DFT results

## RuCo2Ni [No. 123]
LDA results
total magnetic moment per atom: 0.70 μB/atom